gas-phase dissociative ionization e⁻ + ZnH(iPr) → Zn(iPr)⁺ + H + 2 e⁻; r2SCAN-D4//ωB97X-D3(BJ) (remark: not checked against measurements); minimum energy thermochemically required for the reaction at 0 K: 9.97 eV
nickel monosilicide (space group No. 62), chlorine diffusing interstitially, at rest Cl takes a site of Si and pushes that atom out, in the slowest direction, along [100]; r2SCAN + harmonic transition-state theory (remark: not checked against measurements; the small cell strains the interstitial, raising its energy; the small cell strains the saddle, raising its energy; one saddle of the network is mostly a move of host atoms, with an assumed prefactor; an unconverged hop may be higher; a lower path may have been missed; most of the impurity would be trapped at vacancies, so a measured diffusivity would be lower; reaching this path from the most stable site may cost more); log10 of the diffusion coefficient in m²/s at 100 °C: -29.3; log10 of the diffusion coefficient in m²/s at 400 °C: -19.3; log10 of the diffusion coefficient in m²/s at 800 °C: -14.7; apparent activation energy of the diffusion coefficient at 400 °C: 1.65 eV; common logarithm of the diffusion frequency factor D₀ in m²/s at 400 °C: -7.0
reaction BC* → B* + C* on Si-terminated C54-TiSi2(111); RPBE//rev-vdW-DF2 (remark: the saddle has no imaginary mode on a rigid slab; the surface itself rearranges); activation energy (E_a) relative to the adsorbed reactant state: 1.67 eV
Chevrel-phase YMo6S8 (space group No. 148), r2SCAN-relaxed structure; r2SCAN+SOC + Boltzmann transport with a constant relaxation time (remark: the same calculation in r2SCAN missed its lab check on Hall coefficients for a constant mean free path; so anisotropic that a polycrystal's value can lie far from the mean); ordinary Hall effect (OHE) coefficient in a weak a-axis magnetic field at 295 K (negative for electrons): 13.8 ×10⁻¹⁰ m³/C; ordinary weak-field Hall coefficient at 295 K with the field along the c axis (negative for electron-like carriers): 44.7 ×10⁻¹⁰ m³/C; ordinary Hall coefficient R_0 in the weak-field limit at 295 K, averaged over directions (negative for electron-like carriers): 24.1 ×10⁻¹⁰ m³/C
vitreous HfSiO4, reaction Hf-O + H2O → Hf-OH + H-O of one molecule with one Hf-O bond, attack at Hf in 6-fold O coordination, leaving O attached to 1 Si and 1 Hf with a bond angle of 103°, at one 2.01 Å bond selected for a low-energy TS; r2SCAN+rVV10 (remark: this method missed its lab check on reaction energies; a learned potential made the glass; other bonds change too; the search is unsure in glasses with a metal; the attacked bond doesn't fully break); overall reaction energy from the free gas molecule and guest-free glass to the product (negative if downhill): -1.49 eV
gas-phase ion-pair formation e⁻ + SiI(NMe2) → Si(NMe2)⁺ + I⁻ + e⁻; ωB97M-V//ωB97X-D3(BJ) (remark: not checked against measurements); minimum energy thermochemically required for the reaction at 0 K: 6.32 eV
vitreous MgSiO3, reaction Si-O + H2O → Si-OH + H-O of one molecule with one Si-O bond, single site picked for low TS energy, d(Si–O) = 1.6 Å, attacked Si coordination 4 O, leaving O coordination 1 Si + 3 Mg, angles to the bond at that O = 116°, 118°, 139°; transition-state theory on r2SCAN+rVV10 (remark: not checked against measurements; a learned potential made the glass; other bonds change too; the search is unsure in glasses with a metal; rough, as the saddle's unstable mode wasn't resolved; the attacked bond doesn't fully break; counted from a lower form of the glass; no tunnelling or back reaction); reaction rate per bond at 400 °C in equilibrium with a gas reservoir at 1 bar (log10 of the value in s⁻¹): 3.8; reaction rate per bond at 900 °C in equilibrium with a gas reservoir at 1 bar (log10 of the value in s⁻¹): 4.6
OH-terminated α-cristobalite SiO2(101), 4.9 single SiOH/nm², reaction O-Mo(NtBu)2(NMe2)* + NH3 → O-Mo(NtBu)2(NH2)* + HNMe2 (co-reactant's ligand exchange; following O-H* + Mo(NtBu)2(NMe2)2 → O-Mo(NtBu)2(NMe2)* + HNMe2; the grafted Mo is bonded to one O of the surface), periodic surface cell, 1.63 nm²; transition-state theory on HSE06-D3(BJ)//r2SCAN+rVV10 (remark: r2SCAN+rVV10 missed its lab check on barriers; a higher saddle may lie on the way; a lower path may exist); log10 k (s⁻¹) for barrier crossing from the adsorbed state, 300 °C: 2.3; log10 k (s⁻¹) for barrier crossing from the adsorbed state, 400 °C: 3.7
polar orthorhombic (Pca21) HfO2 with Sn on 18.8% of the cation sites, stress-free, one quasi-random Hf26Sn6O64 cell, uniform polarization reversal through the tetragonal structure; DFT-PBEsol (remark: the same calculation in r2SCAN+rVV10 missed its lab check; the tetragonal structure is distorted; real films switch at far lower fields); intrinsic coercive field from max. dE/dP along the path, forward switching: 17.5 MV/cm; E_c (intrinsic, max. path slope, backward): 15.4 MV/cm
bare Ir(111), reaction SiH2Cl* → SiH2* + Cl* (further dissociation; following SiH2Cl2 → SiH2Cl* + Cl*; the grafted Si is bonded to two Ir of the surface), 1.02 nm² cell; r2SCAN+rVV10 (remark: a ligand had already left the adsorbed group, unlike in the equation; the starting fragment isn't quite the equation's); net Bader charge of the reacting Si atom at the saddle point: 2.11 e; net Bader charge of the reacting Cl atom at the saddle point: -0.51 e
bare Cu(111), HfCl4 adsorbed on a full inhibitor layer of ethanethiol (bound by EtSH → C2H5S* + ½ H2; 6.1 per nm²), less one molecule per cell,, 1.48 nm² cell; optB88-vdW//r2SCAN+rVV10 (remark: not checked against measurements; the inhibitors move aside, over an unknown barrier); adsorption energy of the intact molecule, negative when bound: -1.10 eV
reaction RhCl(PF3)2(g) + e⁻ → RhCl(PF3)⁺(g) + PF3(g) + 2e⁻; ωB97M-V//ωB97X-D3(BJ) (remark: not checked against measurements); minimum energy thermochemically required for the reaction at 0 K: 10.51 eV
gaseous GaHF2, name: difluorohydridogallium; PBE0-D3(BJ)//ωB97X-D3(BJ); IE_v: 13.00 eV
adsorbed AlCl2I on Al-terminated Al3Ta(110); RPBE//rev-vdW-DF2 (remark: the same calculation in rev-vdW-DF2 missed its lab check); energy of adsorption (negative = exothermic): -1.49 eV; ΔE_form (ref. Al(s), HCl(g), HI(g), H2(g)): -4.30 eV
rearranged NH2- and NH-terminated amorphous Si3N4 surface at an adsorbed HF coverage of 3.4 nm⁻², 1.16 nm^2 surface supercell; r2SCAN+rVV10 (remark: a rebuilt layer, which a real surface needn't reach; one patch of a glass that a learned potential made); change in the vacuum level from the unmodified surface, with potentials aligned deep in the slab: 0.24 eV
bare α-Al2O3 (0001) substrate, surface Al atom (bonded to 3 O, and to N of the adsorbate; 0.4 Å above the adsorbate-free surface's top heavy atom) beside intact adsorbed benzotriazole, 0.73 nm⁻² coverage; HSE06 ΔSCF on r2SCAN+rVV10 geometries (remark: its lab check passed, but had no case like this; its calibration, in a metal, may not carry over); Al 2p3/2 binding energy (referenced to the vacuum level of the adsorbate-free surface, calibrated to one measured line): 78.24 eV